Calculations on the reaction La-O + NH3 → La-NH2 + H-O of one molecule with one La-O bond in a-La2Hf2O7 (attack at La in 8-fold O coordination, breaking a typical 2.55 Å bond to O, which has 1 Hf and 3 La nearest neighbors and bond angles of 101°, 111° and 115° with that bond) with r²SCAN+rVV10 (remark: a learned potential made the glass; other bonds change too; the attacked bond doesn't fully break; includes a lasting rearrangement of the glass) yield a reaction-energy zero-point correction ΔZPE (free gas and pristine glass as reference) of 0.07 eV. With r²SCAN+rVV10, we obtain for the etch step (*Ge)2(*GeI)GeI + H(g) → Ge-H-Ge, with the radical bridging the two atoms whose bond has parted (H• breaking the Ge-Ge back bond) on Ge(100)-(2×1), with one I on each dimer atom (1.28 nm² cell) (remark: a structure isn't fully relaxed; its electronic state is in doubt) a ZPE correction to the reaction energy (separated reactants → product) of 0.15 eV. With r²SCAN+rVV10, we obtain for the reaction In-O + H2 → In-H + H-O of one molecule with one In-O bond in a-In2O3 (one typical site with d(In–O) = 2.23 Å, CN(attacked In) = 6 O, CN(leaving O) = 4 In, ∠In–O–In = 101°, 103° and 114° to this bond) (remark: a learned potential made the glass; other bonds change too; reducing the cations instead may be far more favourable) a reaction-energy zero-point correction ΔZPE (free gas and pristine glass as reference) of 0.21 eV. With r²SCAN+rVV10, we obtain for the etch step *Zr + *NH2 + HBr(g) → *Zr-Br + NH3(g) (HBr turning NH2 into NH3; once the site has reacted with 2 HBr) on unpassivated ZrN(100) surface (in-plane supercell area: 1.36 nm2) (remark: other bonds change too) a ZPVE correction to ΔE_rxn (separated products relative to separated reactants) of 0.08 eV. Calculations on the reaction O-H* + O-Hf(OtBu)3* → (O)2Hf(OtBu)2* + tBuOH (later ligand exchange; following O-H* + Hf(OtBu)4 → O-Hf(OtBu)3* + tBuOH; the grafted Hf is bonded to two O of the surface) on hydroxylated monoclinic HfO2(-111) surface with terminal and bridging OH densities of 2.3 and 2.3 nm⁻², respectively (1.31 nm² simulation cell) with r²SCAN+rVV10 (remark: may be largely strain; other bonds change too) yield a difference in zero-point energy between the separated products and the reactant state (products minus reactant) of 0.00 eV. With r²SCAN+rVV10, we obtain for the etch step (*Si)(*SiH)2SiH → the surface without it + SiH2(g) (SiH2 leaving, with its neighbour's H) on H-terminated Si(110) (one H per surface Si atom) (lateral cell size: 1.25 nm²) (remark: for the first to leave a perfect terrace) a zero point correction to the reaction energy (separated products) of -0.22 eV. Calculations on the reaction O-Ru(C5H5)* + H2O → O-Ru(OH)* + CpH (co-reactant's ligand exchange; following O-H* + RuCp2 → O-Ru(C5H5)* + CpH; the grafted Ru is bonded to one O and one OH of the surface) on α-cristobalite SiO2(101) with single silanols (one OH per surface Si) at 4.9 per nm² (1.63 nm² simulation cell) with r²SCAN+rVV10 (remark: the product has a lower form) yield a ZPE(separated products) − ZPE(separated reactants) of 0.02 eV. Calculations on the reaction Si-N + HBr → Si-Br + H-N of one molecule with one Si-N bond in amorphous Hf2Si2O5N2 (at one 1.72 Å bond picked as typical, with the attacked Si bonded to 2 O and 2 N, and the leaving N to 3 Si at angles of 109° and 128° to the bond) with r²SCAN+rVV10 (remark: a learned potential made the glass; other bonds change too; the molecule splits at another bond first; the attacked bond doesn't fully break) yield a reaction-energy zero-point correction ΔZPE (free gas and pristine glass as reference) of 0.17 eV.